At the HSE06 on r2SCAN geometries level, an O atom (bonded to 1 In, 1 Ga and 2 Zn; 2.48 Å from the defect) at interstitial H (charge -1; as H on metal; nearest metals Zn at 1.7 Å, In at 1.8 Å, Zn at 2.8 Å, In at 2.8 Å and Ga at 2.9 Å) in amorphous form of InGaZnO4 (remark: such values missed their lab check; a learned potential made the glass; usually not the lowest form at this charge; the sign means little, as η is near 1) shows a C_Q (e²qQ/h) of ¹⁷O of -3.23 MHz.